orthorhombic MgPd₃ (space group Pmmn) was studied in DFT-PBEsol, where its density of states within about 0.4 eV of the Fermi level equals 0.803 states/eV per atom. Within DFT-r2SCAN, orthorhombic Zr₈Rh₂CuAg (space group Pmma) (SL with (m, n) = (2, 2)) is found to have a density of states within about 0.4 eV of the Fermi level of 0.615 states/eV per atom. tetragonal GdZn₂Si₂ (space group I4/mmm) was studied in DFT-PBEsol, where its density of states within about 0.4 eV of the Fermi level equals 0.512 states/eV per atom, its spin polarisation near the Fermi level equals -32.63 % and its largest spin moment on one atom equals 6.727 μB. hexagonal PdPtNi₆ (space group P6̄m2) (SL with (m, n) = (1, 1)) was studied in TASK, where its density of states within about 0.4 eV of the Fermi level equals 1.449 states/eV per atom, its spin polarisation near the Fermi level equals -82.02 % and its largest spin moment on one atom equals 0.877 μB. orthorhombic V₅Pt (space group Cmmm) was studied in DFT (LDA), where its density of states within about 0.4 eV of the Fermi level equals 0.920 states/eV per atom. Within DFT-PBEsol, trigonal ScTiCuAl₃ (space group P3m1) (SL with (m, n) = (1, 1)) is found to have a density of states within about 0.4 eV of the Fermi level of 0.555 states/eV per atom. WC-type ruthenium carbide was studied in TPSS, where its density of states within about 0.4 eV of the Fermi level equals 0.608 states/eV per atom. cubic perovskite BaNbO₃ (space group Pm3̄m) was studied in optB88-vdW, where its density of states within about 0.4 eV of the Fermi level equals 0.261 states/eV per atom. Within MS-PBEl, trigonal MgLuAu₂Zn₂ (space group P3̄m1) is found to have a density of states within about 0.4 eV of the Fermi level of 0.401 states/eV per atom. tetragonal YCoFeSiGe (space group P4̄m2) (SL with (m, n) = (1, 1)) was studied in DFT-HSE06, where its density of states within about 0.4 eV of the Fermi level equals 0.322 states/eV per atom. Within DFT-PBEsol, LiCu4In (space group F-43m) is found to have a density of states within about 0.4 eV of the Fermi level of 0.429 states/eV per atom. trigonal Zr₃Ti₃CN₂ (space group P3̄1m) (SL with (m, n) = (2, 2)) was studied in HISS (remark: doubtful: the cells may be in different spin or electronic states, so their differences needn't come from the stated change), where its density of states within about 0.4 eV of the Fermi level equals 0.488 states/eV per atom, its spin polarisation near the Fermi level equals 6.16 % and its largest spin moment on one atom equals 0.044 μB. Within DFT-PBEsol, TaWRh4Ni2 (space group Amm2) (3 + 3 superlattice) is found to have a density of states within about 0.4 eV of the Fermi level of 0.643 states/eV per atom. orthorhombic Ba₂AgAuIn (space group Pmmm) (SL with (m, n) = (1, 1)) was studied in DFT-r2SCAN, where its density of states within about 0.4 eV of the Fermi level equals 0.578 states/eV per atom. monoclinic Ta₂NiRh (space group P2/m) (SL with (m, n) = (4, 4)) was studied in r²SCAN+rVV10, where its density of states within about 0.4 eV of the Fermi level equals 0.887 states/eV per atom. MoWCr4 (space group Pmma) (2 + 2 superlattice) was studied in DFT-PBEsol, where its density of states within about 0.4 eV of the Fermi level equals 1.317 states/eV per atom. orthorhombic La₂Ce₂Au₃Ga (space group Pmm2) (SL with (m, n) = (1, 1)) was studied in DFT-r2SCAN, where its density of states within about 0.4 eV of the Fermi level equals 1.075 states/eV per atom, its spin polarisation near the Fermi level equals 29.23 % and its largest spin moment on one atom equals 1.052 μB. Within HISS+SOC, tetragonal LaPdGe₂Si (space group I4mm) is found to have a density of states within about 0.4 eV of the Fermi level of 0.214 states/eV per atom. orthorhombic W₄Ir₂PtAg (space group Pmm2) was studied in SG4, where its density of states within about 0.4 eV of the Fermi level equals 0.533 states/eV per atom. Within DFT-PBEsol, trigonal Ni₂AlSi₂ (space group P3̄m1) is found to have a density of states within about 0.4 eV of the Fermi level of 0.300 states/eV per atom. tetragonal V₂Cu₂AlIn (space group P4mm) (SL with (m, n) = (1, 1)) was studied in optB86b-vdW, where its density of states within about 0.4 eV of the Fermi level equals 0.599 states/eV per atom. rhombohedral Sc₂GeS (space group R3̄m) was studied in DFT-PBEsol, where its density of states within about 0.4 eV of the Fermi level equals 0.363 states/eV per atom. Within DFT (LDA), tetragonal FePtNiCu (space group I4̄m2) is found to have a density of states within about 0.4 eV of the Fermi level of 0.672 states/eV per atom, a spin polarisation near the Fermi level of -31.99 % and a largest spin moment on one atom of 2.895 μB. Within AM05, tetragonal Lu₆InPbC₂ (space group P4/mmm) (SL with (m, n) = (1, 1)) is found to have a density of states within about 0.4 eV of the Fermi level of 0.287 states/eV per atom.